Simulation summary

| Compound | Symmetry | Case | Functional | Remark | Result |
|---|---|---|---|---|---|
| a-In2O3 | - | O atom (bonded to 4 In; 3.82 Å from the defect) at interstitial H (charge +1; as a hydroxyl; nearest metals In at 2.4 Å, In at 2.6 Å, In at 2.7 Å, In at 2.9 Å and In at 3.0 Å) | r²SCAN | not checked against measurements; a learned potential made the glass; without the cell's charged background, about 0.2 eV higher per unit of positive charge; with the core hole its sign may differ | initial-state O 1s binding-energy shift (relative to its element's mean in the defect-free film) 0.75 eV; initial-state O 1s binding-energy shift (relative to the same atom without the defect) 0.02 eV |
| SnO (tin monoxide) | P4/nmm, No. 129 | decohesion between adjacent (001) planes, litharge prototype, split between atomic layers separated by 2.48 Å, both new surfaces ending in Sn | rev-vdW-DF2 on rescaled r2SCAN+rVV10 geometries | not checked against measurements | relaxed work of separation (both faces together, in the 1×1 cell) 0.409 J/m²; rigid work of separation (both faces together, unrelaxed) 0.403 J/m²; peak traction (in rigid separation, estimated at r2SCAN+rVV10's peak opening) 1.69 GPa |
| 4-atom tungsten cluster adsorbed on the α-cristobalite SiO2(101) surface bearing 2.4 trimethylsiloxy and 2.4 OH groups per nm² | - | minimum-energy configuration found, non-reacted with the surface | GGA-PBEsol | the same calculation in r2SCAN+rVV10 missed its lab check; may include a change of the surface itself; an atom lies within the surface; rests on an intact structure that is metastable against reacting with the surface | binding energy per atom against isolated adatoms (positive if bound) 4.42 eV; energy per atom relative to the bulk metal 4.37 eV; binding energy per atom against free atoms (positive if bound) 4.78 eV; energy to split into adsorbed clusters of 2 and 2 atoms 5.74 eV |
| alpha-alumina | - | Zn incorporated on the Al sublattice adjacent to Mg incorporated on the Al sublattice, charge -1, spin 1/2, about C1 symmetry, nucleus: O with 3 Al at 1.83 to 1.94 Å and 1 Zn at 1.92 Å, 3.92 Å from the atom with the most spin | HSE06 | HSE06, which gave the structure, may spread the hole too far | principal ¹⁷O hyperfine value (smallest in size) -3.93 MHz; principal ¹⁷O hyperfine value (middle in size) -4.02 MHz; principal ¹⁷O hyperfine value (largest in size) -38.2 MHz; core-polarization part of the isotropic ¹⁷O hyperfine coupling 9.32 MHz |
| the N-terminated rock-salt TaN(111) / MnP-type NiSi(010) junction | - | listed from the bottom up, matched at 10:3 surface cells, strained by up to 1.7%, each crystal's close-packed rows turned from the last one's by 7° | RPBE | the same calculation in r2SCAN missed its lab check; an idealized interface; a layer is distorted or partly rebuilt; counted to the lower form of the bare face | work of adhesion (between the lower TaN and the upper NiSi) 1.01 J/m² |
| monoclinic zirconia | - | Y incorporated on the Zr sublattice adjacent to F incorporated on the O sublattice, charge -1, spin 1/2, on the O site with 3 Zr at a mean 2.09 Å, about C1 symmetry, nucleus: Zr with 7 O at 2.06 to 2.25 Å, 3.4 Å from the atom with the most spin | HSE06 | hardly checked against measurements for such a metal; much of the isotropic part may be the PAW potential's error; the isotropic part is numerically unsure by about 3 MHz; the orbital term is left out, and may be large; the isotropic part lacks core polarization | isotropic ⁹¹Zr hyperfine coupling a -6.06 MHz |
| Ge4SeS3 | P-1 | interstitial Mg, an ordered alloy, in the growth that favours it most, with chemical potentials relative to the elements of -2.93 eV for Mg | r2SCAN+rVV10 with HSE06 band edges | a lower state may be missing; the guest may have taken a host atom's site; not checked against measurements | formation energy with Fermi level at valence band top (charge 0) 2.85 eV; formation energy with Fermi level in mid gap 2.85 eV |
| gaseous MeCHO | - | name: acetaldehyde | G0W0@ωB97X-D3(BJ)//ωB97X-D3(BJ) | - | binding energy of occupied level 7 (counted from the highest, with levels of like energy grouped) 19.9 eV |
| AlH(CH3)2F(a) → AlH(CH3)2(a) + F(a) on RuAl(110)-Al/Ru | - | - | rev-vdW-DF2 | the barrier may be too low, as DFT didn't follow the whole path | Al-F distance in the transition state (breaking bond) 3.14 Å; magnitude of the transition state's imaginary frequency (rigid slab) 24 cm-1; net Bader charge on the adsorbate in the transition state -0.68 e; zero-point correction to the forward barrier 0.00 eV |
| HCOOH(ads) → HCO(ads) + OH(ads) on Mo(110) at an acac precoverage of 2.3 nm⁻² | - | 1.75 nm² cell, acac: acetylacetonate | optB88-vdW//rev-vdW-DF2 | the same calculation in rev-vdW-DF2 missed its lab check on clean surfaces' barriers; the layer has a lower arrangement that the search missed; the clean surface's cell may differ in width | energy of the transition state less that on the clean surface, both relative to the gas 0.86 eV |
| a-GaZnO (Ga:Zn = 1:2) | - | O atom (bonded to 2 Ga and 1 Zn at 1.86 to 2.10 Å), pristine structure from quench run 6 | r2SCAN with semicore states | such values missed their lab check; a learned potential made the glass | quadrupole coupling C_Q of ¹⁷O 6.24 MHz |
| a single W adatom on Pt(111) under 3% of biaxial compression | - | - | transition-state theory on PBEsol | not checked against measurements; the prefactor is assumed, and may be tenfold off | rate per path of hopping in the easiest direction (25 °C) 1.7e+10 s⁻¹; rate per path of hopping in the easiest direction (100 °C) 6.9e+10 s⁻¹; rate per path of hopping in the easiest direction (250 °C) 3.7e+11 s⁻¹ |
| Ge(111), with one H on each top Ge atom | - | etch step (*Ge)SiI3 + I(g) → *Ge• + SiI4(g) (I• breaking the last Si-Ge back bond, from the Si side), 1.25 nm² cell | RPBE//r2SCAN+rVV10 | not checked against measurements; its electronic state is in doubt; without the halogen atom's spin-orbit coupling | reaction energy (from the separated reactants to the separated products) -1.45 eV; reaction energy (from the separated reactants to the adsorbed products, before desorption) -1.19 eV |
| TiN (titanium nitride) | Fm-3m, No. 225 | type-B close-packed step edge with a triangular microfacet on the Ti-terminated (111) face, single-layer height, without reconstruction | RPBE on rescaled PBEsol geometries | not checked against measurements; the unreconstructed terrace may be unstable against steps; fitted to a few narrow terraces | step-step repulsion coefficient A (in an energy per length of A/w² for terraces of width w) 1184 meV Å |
| the gas-phase silylation SiH3N(CH3)2 + Si2Cl6 → SiH3SiCl3 + SiCl3N(CH3)2 | - | - | transition-state theory with Eckart tunneling on ωB97M-V//ωB97X-D3(BJ) | not checked against measurements | log10 of the rate constant in cm³ molecule⁻¹ s⁻¹ (100 °C, high-pressure limit) -32.5; log10 of the rate constant in cm³ molecule⁻¹ s⁻¹ (200 °C, high-pressure limit) -29.1; log10 of the rate constant in cm³ molecule⁻¹ s⁻¹ (300 °C, high-pressure limit) -26.9; log10 of the rate constant in cm³ molecule⁻¹ s⁻¹ (400 °C, high-pressure limit) -25.3 |
| reaction Ir(EtCp)(CO)2* → Ir(CO)2* + (EtCp)* on Ir(111) precovered with 5.6 NH per nm² | - | periodic surface cell of 1.61 square nanometres | r2SCAN+rVV10//rev-vdW-DF2 | the same calculation in rev-vdW-DF2 missed its lab check on clean surfaces' barriers; the layer has a lower arrangement that the search missed; the barrier may be too high, as the path starts above the reactants' lowest state; the layer rearranges into a higher form than its reference, and a lower one may exist; the search may have missed a lower arrangement of the layer; no saddle, and the path may rise further | energy of the proposed path's top relative to the gas-phase reactant -2.40 eV |
| unmodified AlN (10-10) surface | - | ordered monolayer of the thiol C11H24S (R-SH → RS* + H*, R = undecyl, H* on a surface anion) | r2SCAN+rVV10 on rev-vdW-DF2 geometries | not checked against measurements; a small difference, which magnifies errors | reaction energy per added molecule (on going from 2.59 to 3.24 per nm², negative if favourable) -3.9 eV; reaction energy per added molecule (on going from 3.24 to 4.32 per nm², negative if favourable) -4.0 eV |
| second intermediate in the aqueous cleavage of the Si-F bond of Si(SiH3)3-F (a cluster model of silicon after a halogen's etch) by water | - | 2 further explicit waters, in pure water, associative path; at this point: adduct | B3LYP-D4/C-PCM | - | Si-F distance (bond to the leaving group) 1.843 Å; Si-O distance (new bond) 1.746 Å; angle between the new bond and the bond to the leaving group 84 degrees |
| rutile germanium dioxide | P4_2/mnm, No. 136 | Pd interstitial defect | DD-RSH-CAM | a further charge may be stable; a lower state may be missing; this method missed its lab check | highest stable charge 4 e; lowest stable charge 0.00 e |
| pristine (111) facet of Ni | - | ordered monolayer of the phosphonic acid C8H19O3P (R-PO(OH)2 → RPO3* + H2, R = octyl), molecules packed at 4.81 per nm², 1 to a cell | BEEF-vdW on rev-vdW-DF2 geometries | not checked against measurements | reaction energy per molecule (from the uncoated surface and the gas, negative if favourable) -0.60 eV; work function of the uncoated surface 5.28 eV |
| polar orthorhombic (Pca21) Hf0.5Zr0.5O2 with Ce on 6.25% of the cation sites | - | clamped to the polar phase's (001) plane at +3% biaxial strain, in its own lowest orientation, one quasi-random Hf15Zr15Ce2O64 cell | r²SCAN | not checked against measurements | shortest edge of the pseudocubic cell 4.998 Å; middle edge of the pseudocubic cell 5.231 Å; longest edge of the pseudocubic cell 5.445 Å |
| a-InGaO (In:Ga = 3:1) | - | O atom (bonded to 4 In at 2.18 to 2.26 Å), pristine structure from quench run 5 | r2SCAN with semicore states | such values missed their lab check; a learned potential made the glass | quadrupole coupling C_Q of ¹⁷O -2.69 MHz |
| hydrolytic cleavage of the indium–phosphorus bond of the InP model compound In(OH)2(H2O)-PH2 by H2O in an aqueous medium | - | hydrolyzed in pure water, 3 more waters included explicitly | ωB97M-V/SMD//B3LYP-D4 | this method missed its lab check; includes the metal's uptake of water; the metal may hold too few waters | electronic energy of the product complex relative to the separated reactants -20.2 kJ/mol |
| single Cu adatom at a densely packed step edge of Nb(110) | - | - | transition-state theory on RPBE with PBEsol's prefactor | the same calculation in r2SCAN+rVV10 missed its lab check on barriers; the slab's magnetism may be an artefact | rate per path of hopping along the step's foot (25 °C) 3e+07 s⁻¹; rate per path of hopping along the step's foot (100 °C) 2.9e+08 s⁻¹; rate per path of hopping along the step's foot (250 °C) 3.9e+09 s⁻¹; rate per path of hopping along the step's foot (400 °C) 1.6e+10 s⁻¹ |
| antimony-doped rutile GeO2 (P42/mnm), 4.17% Ge-site substitution, 1.5×10²¹ cm⁻³ | - | periodic neutral impurities, r2SCAN lattice of the undoped host, spin-orbit coupling neglected | r²SCAN | the same calculation in HSE06 missed its lab check | calculated change in the band gap (undoped host with as many electrons in jellium) 0.002 eV; rise of the absorption edge (undoped host with as many electrons in jellium) 1.526 eV; optical effective mass (undoped host with as many electrons in jellium) 0.491 m_e; unscreened plasma energy (undoped host with as many electrons in jellium) 2.05 eV |
| H transfer from adsorbed CH3CH(CH3)N to the Ni/Si-terminated NiSi(010) surface (unit cell with b < a < c) to give CH3C(CH3)N* and H* | - | - | RPBE//rev-vdW-DF2 | - | activation barrier from the adsorbed reactant 1.08 eV |
| an extra Ni atom in amorphous As2Se3 | - | charge +1, Fermi level at mid-gap, mean over cells' lowest sites | HSE06 on r2SCAN geometries | not checked against measurements; a learned potential made the glass; the guest binds to a flaw of the glass in some cells | solution energy (against a free Ni atom) -3.72 eV |
| a-InZnO (In:Zn = 1:2) | - | O atom (neighbours Zn at 1.98 Å (which has 4 O), Zn at 2.01 Å (3 O), In at 2.14 Å (6 O), In at 2.15 Å (6 O); 2.64 Å from the defect) at an O vacancy holding one H (charge -1; as H on metal; the missing O was bonded to 4 Zn; nearest metals Zn at 1.7 Å, Zn at 1.7 Å, Zn at 1.9 Å, Zn at 2.3 Å and Zn at 3.2 Å) | r²SCAN | not checked against measurements; a learned potential made the glass; it may ionize in a larger cell; metals trap two of the electrons, and in HSE06 such forms are almost never as stable as charge +1; without the cell's charged background, about 0.2 eV higher per unit of positive charge; with the core hole its sign may differ | initial-state O 1s binding-energy shift (relative to its element's mean in the defect-free film) -0.14 eV; initial-state O 1s binding-energy shift (relative to the same atom without the defect) -0.31 eV |
| H interstitial in low-density amorphous InGaZnO4 (5.53 g/cm³) | - | mean over samples | HSE06 + transition-state theory with r2SCAN prefactors | a learned potential made the glass; the activation energy is too high, to judge by measurements | log10 of the defect's diffusivity in cm²/s (charge +1, at 100 °C) -18.6 |
| In-Ga-Zn oxide (amorphous, 1:1:2 metal atomic ratio) | - | O atom (bonded to 2 In and 1 Zn; 3.96 Å from the defect) at interstitial H (charge -1; as a hydroxyl; nearest metals Zn at 2.5 Å, Zn at 2.5 Å, Zn at 2.7 Å, Ga at 2.8 Å and In at 3.1 Å) | HSE06 on r2SCAN geometries | such values missed their lab check; a learned potential made the glass; it may ionize in a larger cell; metals trap two of the electrons, and in HSE06 such forms are almost never as stable as charge +1; includes a lasting rearrangement of the glass | quadrupole coupling C_Q of ¹⁷O 4.09 MHz |
| InCl3 + CH3SH → In(CH3S)Cl2 + HCl protolysis transition state in the gas phase | - | on the singlet surface | ωB97X-D3(BJ) | - | magnitude of the imaginary frequency 310 cm-1; total Hirshfeld charge on the first reactant's atoms -0.06 e |
| HfAl | Cmcm, No. 63 | Cl at a vacancy of Al near Al on Hf's site | r²SCAN | not checked against measurements | formation energy relative to that of off-center Cl on Hf's site -0.54 eV |